With Tersoff (force field), we obtain for CSi3 in P3m1 an average volume per atom of 14.5 Å³ per atom.